elementary step AlBrCl3* + * → AlCl3* + Br* on Al3Ta(110) with Al termination
functional: RPBE//rev-vdW-DF2
remark: this method puts whole depositions too far uphill
reaction energy (each species adsorbed separately): -0.43 eV

the reaction CH3C(O)C(CH)CH2* + O* → CH2C(CH)C(CH2)O* + OH* on Ru(10-11)
functional: rev-vdW-DF2
remark: not checked against measurements
reaction energy (each species adsorbed separately): 0.36 eV

reaction MoF5* + SiCl3* → MoF4* + SiCl3F* on Si-terminated hexagonal MoSi2(10-11)
functional: RPBE//rev-vdW-DF2
remark: this method puts whole depositions too far uphill; the surface itself rearranges
reaction energy (each species adsorbed separately): -0.61 eV

bond scission of adsorbed Co(CO)(NO) that gives Co(NO)* and CO* on the Si-terminated (111) surface of CoSi2
functional: r2SCAN+rVV10//rev-vdW-DF2
remark: this method puts whole depositions too far uphill
reaction energy (each species adsorbed separately): -0.79 eV

hydrogen-terminated Si(110) surface, reaction SiH3(g) + H* → SiH4(g) (abstraction by a radical) at a surface Si atom, in-plane supercell area 1.25 nm²
functional: RPBE//r2SCAN+rVV10
remark: not checked against measurements
reaction energy (from the separated reactants to the separated products): -0.55 eV
reaction energy (from the separated reactants to the adsorbed products, before desorption): -0.45 eV
desorption energy of the gaseous product: -0.10 eV

a-TiO2, reaction Ti-O + H2O → Ti-OH + H-O of one molecule with one Ti-O bond, for one representative 1.92 Å Ti–O bond, attacked Ti coordinated by 6 O, leaving O by 3 Ti, at 97° and 155° to the breaking bond
functional: r2SCAN+rVV10
remark: this method missed its lab check on reaction energies; a learned potential made the glass; other bonds change too; the search is unsure in glasses with a metal; the attacked bond doesn't fully break
reaction energy (from the free gas and the empty glass, negative if favourable): 0.27 eV

clean (111) surface of copper, reaction HfCp(NMe2)3 → Hf(C5H5)(NMe2)2* + NMe2* (HfCp(NMe2)3 = (cyclopentadienyl)tris(dimethylamido)hafnium) at a full inhibitor layer of ethanol (bound by EtOH → C2H5O* + ½ H2; 4.7 per nm²), less one molecule per cell,, in-plane cell area 1.48 nm²
functional: r2SCAN+rVV10
remark: not checked against measurements; a product has no bond to the surface, and might desorb; includes a rearrangement of the surface; the inhibitors move aside, over an unknown barrier
reaction energy (from the separated reactants to the adsorbed products): -0.94 eV

reaction cyclo[CH2CH2CH2CHCHCH]* → chd* + H* on Si-terminated C54-TiSi2(111), chd: 1,3-cyclohexadiene
functional: RPBE//rev-vdW-DF2
remark: not checked against measurements
reaction energy (each species adsorbed separately): 0.60 eV